Computed values

When the reaction Ta(N(CH3)2)2N* → Ta(N(CH3)2)N* + N(CH3)2* on N-terminated ε-TaN(10-11) is calculated with rev-vdW-DF2, the length of the breaking Ta-N bond in the transition state is 3.60 Å, the modulus of the imaginary harmonic frequency of the transition structure on a rigid slab is 55 cm^-1, the transition-state net Bader charge of the adsorbate is -0.93 e and the ZPVE correction to the forward barrier height is -0.04 eV.